Computed values

Within DFT (r2SCAN), CsMgVO4 (space group F-43m) is found to have a D_calc of 3.05 g/cm³, a formation energy with respect to competing phases of 26 meV per atom and an E_coh of 5.30 eV atom⁻¹.
LiEuSb (space group P63/mmc) was studied in DFT (r2SCAN), where its D_calc equals 5.79 g/cm³, its formation energy with respect to competing phases equals 63 meV per atom, its E_coh equals 3.15 eV atom⁻¹ and its density of states at the Fermi level equals 0.18 per eV per atom.
Within r2SCAN+D4, H3IO2 (space group P-1) is found to have a D_calc of 3.26 g/cm³ and a formation energy with respect to competing phases of 81 meV per atom.
MnF2 (space group Fd-3m) was studied in r2SCAN+U, where its D_calc equals 1.58 g/cm³ and its formation energy with respect to competing phases equals 234 meV per atom. In experiments on MnF2 (P42/mnm), the density is 3.98 g/cm³ (given as specific gravity).